DFT results

1. orthorhombic Ti6TaNb2 (No. 72): DFT-r2SCAN mean Ti Bader volume 13.7 Å^3, mean Ta Bader volume 30.4 Å^3, mean Nb Bader volume 23.5 Å^3
2. monoclinic Ca8MgRh2 (No. 12): DFT-r2SCAN mean Ca Bader volume 20.2 Å^3, mean Mg Bader volume 68.5 Å^3, mean Rh Bader volume 58.7 Å^3
3. tetragonal Mn3Al (No. 139): DFT-r2SCAN mean Mn Bader volume 14.2 Å^3, mean Al Bader volume 11.0 Å^3
4. Y2Pd5Ga3 (Cmc21): DFT-r2SCAN mean Y Bader volume 14.7 Å^3, mean Pd Bader volume 20.0 Å^3, mean Ga Bader volume 14.8 Å^3
5. triclinic C15H10ClFO2S (No. 2): r²SCAN+rVV10 mean C Bader volume 10.0 Å^3, mean H Bader volume 6.2 Å^3, mean O Bader volume 16.2 Å^3, mean S Bader volume 15.5 Å^3, mean Cl Bader volume 29.2 Å^3, mean F Bader volume 16.9 Å^3
6. monoclinic NaMnP2O7 (No. 4): r²SCAN+U mean Na Bader volume 9.1 Å^3, mean Mn Bader volume 7.9 Å^3, mean P Bader volume 2.8 Å^3, mean O Bader volume 15.6 Å^3
7. orthorhombic LaYPdAg (No. 38): DFT-r2SCAN mean La Bader volume 23.9 Å^3, mean Y Bader volume 18.1 Å^3, mean Pd Bader volume 30.3 Å^3, mean Ag Bader volume 29.1 Å^3
8. monoclinic SrCu2F6 (No. 12): r²SCAN+U mean Sr Bader volume 17.7 Å^3, mean Cu Bader volume 9.0 Å^3, mean F Bader volume 15.3 Å^3